Calculated properties

Within PET-MAD-S 1.6 (machine-learned potential), Pb₂SeTe (Pmm2, #25) (ε = +2.4% along [010], all other strain components zero) is found to have an E_strain of 5.047 meV/atom and a stress along the uniaxial loading direction (positive for tension) of 1.973 GPa.

Within r2SCAN, ZnSiN2 (I-42d) (+3% biaxial strain in the (110) plane) is found to have an E_strain of 25.05 meV/atom and an average of the two in-plane principal stresses (tension taken as positive) of 12.61 GPa.

ZB indium(III) phosphide (ε = +2.4% along [110], all other strain components zero) was studied in PBEsol, where its E_strain equals 5.160 meV/atom and its stress along the uniaxial loading direction (positive for tension) equals 2.664 GPa.

Cu₂GeS₂Se (Imm2, #44) (biaxial ε_∥ = +0.5%, (001) plane) was studied in HSE06, where its E_strain equals 0.278 meV/atom and its average of the two in-plane principal stresses (tension taken as positive) equals 0.452 GPa.

Within PBEsol, BeSeTe₄Zn₄ (Imm2, #44) (biaxial ε_∥ = +1.5%, (100) plane) is found to have an E_strain of 3.810 meV/atom and an average of the two in-plane principal stresses (tension taken as positive) of 1.573 GPa.

rhombohedral lanthanum gallate (biaxial ε_∥ = +2.4%, (0001) plane) was studied in WC, where its E_strain equals 15.06 meV/atom and its average of the two in-plane principal stresses (tension taken as positive) equals 8.256 GPa.

3R-molybdenum disulphide (R3m, #160) (ε = +2% along [11̄00], all other strain components zero) was studied in LDA, where its E_strain equals 5.110 meV/atom and its stress along the uniaxial loading direction (positive for tension) equals 4.772 GPa.

hafnium trisulfide (P2₁/m, #11) (+3% [100] uniaxial strain) was studied in rVV10, where its E_strain equals 5.410 meV/atom and its stress along the uniaxial loading direction (positive for tension) equals 2.607 GPa.

Within GAM, BC8 silicon (biaxial ε_∥ = -1%, (001) plane) is found to have an E_strain of 2.734 meV/atom and an average of the two in-plane principal stresses (tension taken as positive) of -2.152 GPa.

Hf4IrAu (P4/mmm) (+3% uniaxial strain along [001]) was studied in LDA (remark: doubtful), where its E_strain equals 5.408 meV/atom.

AgBr₃Pb (Pm, #6) (biaxial ε_∥ = -1.2%, (001) plane) was studied in r2SCAN+rVV10, where its E_strain equals 1.037 meV/atom and its average of the two in-plane principal stresses (tension taken as positive) equals -0.310 GPa.

Within r2SCAN, Ga2Al3As3Sb2 (Imm2) (+3% biaxial strain in the (001) plane, other dimensions held) is found to have an E_strain of 19.70 meV/atom and an average of the two in-plane principal stresses (tension taken as positive) of 3.894 GPa.